Calculated properties

## low-density a-InGaZnO4 model with ρ = 5.53 g·cm⁻³, Ga atom (bonded to 4 O; 2.71 Å from the defect) at an O vacancy holding two H (charge +2; as one H on metal and a hydroxyl; the missing O was bonded to 1 In, 1 Ga and 1 Zn; nearest metals Zn at 1.9 Å, In at 2.1 Å, Ga at 2.7 Å, Zn at 3.4 Å and Zn at 3.4 Å)
r2SCAN results
remark: not checked against measurements; a learned potential made the glass; without the cell's charged background, about 0.2 eV higher per unit of positive charge; with the core hole its sign may differ
initial-state Ga 1s binding-energy shift (relative to its element's mean in the defect-free film): 0.49 eV
initial-state Ga 1s binding-energy shift (relative to the same atom without the defect): 0.45 eV